CaY2Au3In3 (space group Amm2) was studied in r²SCAN, where its Y 4d orbital occupancy per atom equals 2.1, its Y 4d-band center vs. EF (occupied states) equals -2.44 eV, its Au 5d orbital occupancy per atom equals 9.6, its Au 5d-band center vs. EF (occupied states) equals -5.08 eV, its In 5s orbital occupancy per atom equals 1.3 and its In 5s-band center vs. EF (occupied states) equals -5.77 eV.
Within r2SCAN+rVV10, C7H13N3O3 (space group P21) is found to have a C 2p orbital occupancy per atom of 2.5, a normalized first moment of the occupied C 2p projected density of states about the VBM of -4.83 eV, a H 1s orbital occupancy per atom of 0.6, a normalized first moment of the occupied H 1s projected density of states about the VBM of -5.29 eV, an O 2p orbital occupancy per atom of 4.7 and a normalized first moment of the occupied O 2p projected density of states about the VBM of -2.55 eV.
Hf6MoPt (space group I4/mmm) was studied in r²SCAN, where its Hf 5d orbital occupancy per atom equals 3.0, its Hf 5d-band center vs. EF (occupied states) equals -1.66 eV, its Mo 4d orbital occupancy per atom equals 5.6, its Mo 4d-band center vs. EF (occupied states) equals -1.51 eV, its Pt 5d orbital occupancy per atom equals 8.8 and its Pt 5d-band center vs. EF (occupied states) equals -4.41 eV.
Within r²SCAN, AgBi2TaO6 (space group P21/c) is found to have a Ta 5d orbital occupancy per atom of 2.3, a normalized first moment of the occupied Ta 5d projected density of states about the VBM of -4.32 eV, an O 2p orbital occupancy per atom of 5.0 and a normalized first moment of the occupied O 2p projected density of states about the VBM of -3.03 eV.
Within r²SCAN, BaThV2O8 (space group P-3m1) is found to have a Ba 5p orbital occupancy per atom of 5.9, a normalized first moment of the occupied Ba 5p projected density of states about the VBM of -10.18 eV, a Th 6d orbital occupancy per atom of 1.3, a normalized first moment of the occupied Th 6d projected density of states about the VBM of -2.68 eV, a Th 5f orbital occupancy per atom of 0.7 and a normalized first moment of the occupied Th 5f projected density of states about the VBM of -1.65 eV.
Pd8CuSi2 (space group C2/m) was studied in r²SCAN, where its Pd 4d orbital occupancy per atom equals 9.3, its Pd 4d-band center vs. EF (occupied states) equals -3.03 eV, its Cu 3d orbital occupancy per atom equals 9.8, its Cu 3d-band center vs. EF (occupied states) equals -2.09 eV, its Si 3p orbital occupancy per atom equals 2.6 and its Si 3p-band center vs. EF (occupied states) equals -4.81 eV.
CsRb2ScI6 (space group R3) was studied in r2SCAN+rVV10, where its Cs 5p orbital occupancy per atom equals 6.0, its normalized first moment of the occupied Cs 5p projected density of states about the VBM equals -7.18 eV, its Rb 4p orbital occupancy per atom equals 6.0, its normalized first moment of the occupied Rb 4p projected density of states about the VBM equals -9.84 eV, its Sc 3d orbital occupancy per atom equals 1.6 and its I 5p orbital occupancy per atom equals 5.6.
Hf2NiPdSn2 (space group Pm) was studied in r²SCAN, where its Sn 5s orbital occupancy per atom equals 1.3, its normalized first moment of the occupied Sn 5s projected density of states about the VBM equals -7.95 eV, its Sn 5p orbital occupancy per atom equals 3.1 and its normalized first moment of the occupied Sn 5p projected density of states about the VBM equals -2.84 eV.